## Cd₂Sn₂GeO₈ (space group #2), vanadium replacing Sn, 1/4 substitution
r2SCAN results
substitution energy: -2.8 eV

## CdZn₂In₂O₆ (space group #160), Al replacing Zn (site 1 of 2), 1/8 substitution
r2SCAN results
substitution energy: -3.8 eV

## TaSiC2 (space group P3m1), N substituting for C (next to 1 Si and 3 Ta), 1 in 16
optB88-vdW results
remark: doubtful: it includes the strain energy of another functional's geometry
substitution energy: -1.8 eV

## GeSb₂Se₄, Bi replacing Se (next to 3 Ge) in a sheet, 1/16 substitution
PET-OMat-S (machine-learned potential) results
substitution energy: 1.2 eV

## TiVS₄ (space group #164), Ga replacing vanadium, 1-in-4 doping, with -2.4% equibiaxial strain parallel to (0001)
LDA results
remark: doubtful: it includes the strain energy of another functional's geometry
substitution energy: 2.8 eV

## LaYCu₂Sb₄ (space group #99), Zr replacing La, 1/4 substitution
r2SCAN+D3(BJ)-ATM results
remark: doubtful: it includes the strain energy of another functional's geometry
substitution energy: 2.0 eV

## Zn₃P₂ (space group #206), S replacing P (site 1 of 2), 1/16 substitution
r2SCAN results
substitution energy: -0.2 eV

## MoN (space group P63/mmc), Cr substituting for Mo (site 1 of 2), 1 in 16
r2SCAN results
remark: doubtful: it includes the strain energy of another functional's geometry
substitution energy: 0.3 eV

## hcp In (space group #194), substitutional Nb, 1/36 substitution
LDA results
remark: doubtful: it includes the strain energy of another functional's geometry
substitution energy: 1.4 eV

## ordered AgCl₀.₅Br₀.₅ (space group #156), Zn replacing Ag (next to 1 Br and 3 Cl), 1/18 substitution
PET-OMat-S (machine-learned potential) results
substitution energy: -0.3 eV

## Au2Bi (space group Fd-3m), Ge substituting for Bi, 1 in 8
PBEsol results
substitution energy: 0.8 eV

## TiSnSe₄ (space group #164), Sb replacing Se (next to 3 Ti), 1/16 substitution
PBE+D3(BJ) results
substitution energy: 1.6 eV

## ScAuSi (space group #187), In replacing Au, 1/8 substitution
PBEsol results
substitution energy: 2.0 eV

## PbSiGe₂ (space group #160), P replacing Ge (next to 1 Pb and 3 Si), 1/14 substitution
PBE results
substitution energy: 0.5 eV

## ZrHfS2Se2 (space group P-3m1), Cl substituting for S, 1 in 8
PET-OMat-S+D3(BJ) (machine-learned potential) results
substitution energy: -0.5 eV

## CaPt₅ (space group #191), Zr replacing Ca, 1/6 substitution
PBE results
remark: doubtful: it includes the strain energy of another functional's geometry
substitution energy: 0.3 eV

## ordered Cs₀.₂₅K₀.₇₅Br (space group #229), Cl replacing Br, 1/16 substitution
LDA results
remark: doubtful: it includes the strain energy of another functional's geometry
substitution energy: -0.2 eV

## layered hexagonal AlN (space group #194), Ga replacing Al, 1/16 substitution
PBE results
remark: doubtful: it includes the strain energy of another functional's geometry
substitution energy: 2.4 eV

## half-Heusler ScNiSb (space group #216), Co replacing Ni, 1/8 substitution
PET-OMat-S (machine-learned potential) results
substitution energy: 0.4 eV

## cubic SrF2 (space group Fm-3m), In substituting for Sr, 1 in 8
PBEsol results
substitution energy: 6.2 eV

## YNbO₄ (space group #13), Ca replacing Y, 1/4 substitution
PBE results
remark: doubtful: it includes the strain energy of another functional's geometry
substitution energy: 4.0 eV

## Ga₂NP (space group #156), C replacing P, 1/9 substitution
PET-MAD-S 1.6 (machine-learned potential) results
substitution energy: 1.4 eV

## SiC (space group #166), P replacing Si, 1/14 substitution
LDA results
substitution energy: 0.7 eV

## CoNi3Si8 (space group Pm-3m), Al substituting for Si, 1 in 16
PBE results
substitution energy: -0.5 eV